## Ga3V3N8 [P-6], +3% uniaxial strain along [0001]
MACE-MPA-0 (machine-learned potential) results
energy relative to the unstrained structure: 6.396 meV/atom
tension-positive uniaxial stress: 5.104 GPa